Calculated properties

- Sn2Si5C2Ge5 (space group No. 160): PET-MAD-S 1.6 (machine-learned potential) ΔH_f 0.34 eV per atom
- Cu2Sb2Te5 (space group No. 164): PBE+D3(BJ) ΔH_f -0.02 eV per atom